As$_4$O$_5$ in P2$_1$/m
functional: rVV10
mean distance from the O site to its 2 nearest neighbours: 1.857 Å

ordered In$_{0.5}$Ga$_{0.5}$O in C2/c
functional: GGA-PBEsol
mean distance from the O site to its 2 nearest neighbours: 1.886 Å